[r2SCAN+U] potassium copper chromium fluoride (K2CuCrF6) in Fm-3m: enthalpy of formation = -2.73 eV atom⁻¹
[r2SCAN+rVV10] Bi16YGdAs6Te18 in P1: enthalpy of formation = -0.28 eV atom⁻¹
[r²SCAN] Ba4NaSiS4 in I-4: enthalpy of formation = -1.92 eV atom⁻¹
[r²SCAN] Ag2MgSiS4 in I-4: enthalpy of formation = -0.79 eV atom⁻¹